Simulation summary

In experiments on BiOF (P4/nmm), the band gap is 3.4 eV. With evGW0 from PBE, we obtain for zavaritskite (bismuth oxide fluoride) an evGW0 direct band gap of 4.90 eV.
Calculations on Y2Ga2AlSi (space group P-6m2) with r2SCAN meta-GGA yield a net spin moment of 0.00 μB per atom.